revPBE predicts that Pb₆Se₅Te in P3m1, #156 (remark: doubtful: it includes the strain energy of another functional's geometry) has an energy of formation of -0.5 eV/atom.

DFT (r2SCAN) gives In₄HfGeSi₂O₁₄ in Cm, #8 an energy of formation of -2.4 eV/atom.

PET-OMat-S (machine-learned potential) gives Ni₃Zn₃GaPb in Amm2, #38 a volume of 15 Å³/atom.

rev-vdW-DF2 gives Pt₃S₄Se₂ in P3̄m1, #164 (-1.5% biaxial strain parallel to (0001)) a calculated band gap of 0.2 eV.

r2SCAN+rVV10 predicts that ZrV₂SSe₅ in P3m1, #156 (remark: doubtful: it includes the strain energy of another functional's geometry) has an energy of formation of -1.1 eV/atom.

In experiments on Sn3N4 (γ, spinel, Fd-3m), the band gap is 1.6 eV (direct, approximate). PBE+D3 predicts that β-Sn₃N₄ has a calculated band gap of 0.3 eV.

HSE06@PBE gives LaYO3 in P3m1 (+1% uniaxial strain along [11-20]) a calculated band gap of 5.9 eV.

HSEsol gives Y₂SiGeO₇ in Cm, #8 (ε_[010] = -1%, uniaxial) a calculated band gap of 6.2 eV.

DFT (PBEsol) gives Na₆GeWO₈ in P2, #3 a mean distance from the Ge site to its 6 nearest neighbours of 2.043 Å.

DFT-LDA predicts that Ge3P4 in P31c (remark: doubtful: the gap is so narrow that the bands may be crossed or inverted) has a calculated smallest direct gap of 0.144 eV.

DFT (PBEsol) gives Cs₂MnS₂ in Ibam, #72 (ε_[001] = +0.75%, uniaxial) a largest spin moment on one atom of 4.159 μB, an energy relative to the unstrained cell of 0.219 meV/atom and a uniaxial stress, positive in tension of 0.330 GPa.

DFT (PBEsol) gives TiPt₇Si₈ in Pm, #6 an energy of formation of -0.7 eV/atom.

rigid-ion Morse (force field) gives Zn2SnGeO6 in R3 (+0.75% biaxial strain in the (10-10) plane) a volume of 10 Å³/atom.

In experiments on unstrained TiO2 (rutile, P42/mnm), the highest zone-centre phonon is 826 cm⁻¹ (Raman-active B2g mode). GFN1-xTB (tight binding) gives rutile TiO₂ (ε_[001] = +1%, uniaxial) (remark: without LO-TO splitting) a top optical phonon of 669 cm-1.

PET-OMat-S+D3(BJ) (machine-learned potential) predicts that beta-Ge₃N₄ in P6₃/m, #176 (ε_[11̄00] = -2.25%, uniaxial) has a volume of 12 Å³/atom.

optB88-vdW gives TaNbMoP3 in Amm2 a calculated band gap of 0.0 eV.

DFT (PBE) gives InBP2 in R3m (+2.4% biaxial strain in the (0001) plane) a strain normal to the (0001) plane of -0.953 %.

DFT (PBE) predicts that LiGe₂C₄ in Amm2, #38 has a density of states within about 0.2 eV of the Fermi level of 0.305 states/eV per atom.

PBE+U gives Gd2Pt7SiP3 in I-4m2 a volume of 17 Å³/atom.

AM05 predicts that GeZrTi2O8 in I-4m2 has a calculated band gap of 1.8 eV.

In the lab, FeSe (P63/mmc) shows a = 3.644 Å (NiAs type) and a density of 6.7 g/cm³ (hexagonal, 298 K). DFT (PBE) gives hexagonal FeSe a lattice constant a of 3.835 Å, a lattice constant c of 5.025 Å, a density of 6.996 g/cm³, a mean distance to the nearest neighbour of 2.529 Å and a shortest distance from Fe to another atom of 2.512 Å.

DFT (PBE) gives LiAgSnSb₂ in P4̄m2, #115 a volume of 28 Å³/atom.

PET-OMAD-S (machine-learned potential) predicts that Sn₇Ge in P4̄3m, #215 (+0.75% biaxial strain parallel to (110)) has an energy relative to the unstrained cell of 0.820 meV/atom and a mean in-plane stress, positive in tension of 0.539 GPa.

rVV10 gives WPtS2Se2 in C2/m a density of 7.800 g/cm³, a mean distance to the nearest neighbour of 2.478 Å, a lattice constant a of 12.54 Å, a lattice constant b of 3.549 Å, a lattice constant c of 6.438 Å and a β of the conventional cell of 116.8 °.